Calculated properties

## TbSb in P63/mmc, no spin
r2SCAN+rVV10 results
energy of formation: -1.36 eV per atom

## Ag3Sn2Si3P6 in I-43m, temperature: 900, bands: hse06, carriers: holes, doping: 19
perturbation theory (r2SCAN) results
electronic permittivity, as AMSET was given it: 20.5

## NiWSe2Cl2 in P3m1, no. 156
HSE06 results
computed least direct gap: 1.81 eV

## MgGe3N4 in P212121, no. 19
HSE06 results
computed least direct gap: 2.96 eV

## VRuRh6Ir intermetallic in Cmmm, no. 65
r2SCAN results
net moment: 0.00 μB per atom

## VCo intermetallic in Pm-3m, no. 221
r2SCAN results
net moment: 0.98 μB per atom

## Mg2CdS3 (magnesium cadmium sulfide) in Cmc21, no. 36
G0W0 with spin-orbit coupling results
computed band gap: 4.40 eV

## MgSb2Te2Se2 in R-3m, no. 166
r2SCAN+rVV10 results
computed band gap: 0.57 eV

## TlGaTe2 (thallium gallium telluride) in I4/mcm, no. 140, temperature: 600, bands: hse06, carriers: electrons, doping: 19
AMSET without the carriers' screening of phonons (r2SCAN's bands fitted to HSE06's, with spin-orbit coupling) results
Seebeck coefficient with 10¹⁹ electrons per cm³ at 600 K by AMSET: -375 μV/K
peak power factor with electrons at 600 K by AMSET: 12.0 μW/(cm K²)
peak power factor with electrons at 600 K by AMSET along the best axis: 17.1 μW/(cm K²)
ratio of the best axis's peak power factor with electrons at 600 K by AMSET to the worst axis's at that doping: 1.8
peak figure of merit with electrons at 600 K for an assumed lattice: 0.40

## Ca4LuO(BO3)3 (lutetium calcium oxyborate) in Cm, no. 8, (20-1) facet
r2SCAN results
surface energy: 0.79 J/m²

## Fe2Al3Ti5N10 (iron aluminum titanium nitride) in P3m1, no. 156
r2SCAN results
energy of formation: -1.47 eV per atom

## LiN2 (lithium nitride) in R-3m, no. 166, spin-orbit: if heavy
linear response in r2SCAN results
electron-phonon coupling λ: 0.59

## ordered Ga0.5Al0.5N in P3m1, no. 156
a photodiode's simulation (drift-diffusion, with HSE06's gap and AMSET on r2SCAN's bands) results
photodiode bandwidth: 24.60 GHz
bandwidth-efficiency product: 24.60 GHz
saturation current density: 1749.0 A/cm²
quantum efficiency at 248 nm: 100 %

## La3ThSi8 (lanthanum thorium silicide) in P6/mmm, no. 191
r2SCAN results
resistivity at 300 K of a square wire 8 nm wide in r2SCAN: 36.9 μΩ cm

## Ag2BeSnS4 (silver beryllium tin sulfide) in I-4, no. 82
r2SCAN results
energy of formation: -0.55 eV per atom

## Al2Si2O7 in C2/c, temperature: 300
r2SCAN results
lattice thermal conductivity along c at 300 K by the Boltzmann equation in r2SCAN: 23.41 W/(m K)